When YAuSi (P-6m2) is calculated with SevenNet-0 (machine-learned potential), the formation energy is -0.84 eV per atom.
We ran DFT (LDA) on rhombohedral Bi$_2$Po$_2$S (R$\bar{3}$m) and found that its formation energy is -0.28 eV per atom.